DFT results

A (001) slab of C54 titanium digermanide (6.6 Å thick) was studied in LDA, where its vacuum work function equals 4.2 eV. Within PBEsol, the (110) surface of Heusler FeCo2Ge in Fm-3m (8.0 Å film) is found to have a nearest-neighbor distance averaged over all atoms of 2.400 Å, a film thickness t from the outermost nuclear positions of 6.304 Å and a minimum nearest-neighbour distance of 2.350 Å.